Computed values

r²SCAN predicts that Ag3CuIn2 (Pm) has a minimum first-shell distance around Ag of 2.837 angstrom and a longest Ag–neighbour distance in the first coordination sphere of 3.111 angstrom.
r2SCAN+D3(BJ) gives AgNCO (P21/m) a minimum first-shell distance around Ag of 2.115 angstrom and a longest Ag–neighbour distance in the first coordination sphere of 2.115 angstrom.